Simulation summary

At the rev-vdW-DF2 level, cubic BN shows an energy relative to the P63/mmc structure of -4.81 meV/atom.